WN (space group Pm-3m), Ca migration by the interstitial mechanism; DFT-r2SCAN; q_Bader(Ca) at the transition state: 1.20 e; magnetic moment of Ca at the transition state: 0.01 μ_B; defect relaxation volume in the saddle-point configuration: 17.3 Å³; d_min(Ca-N) at the TS: 2.16 angstrom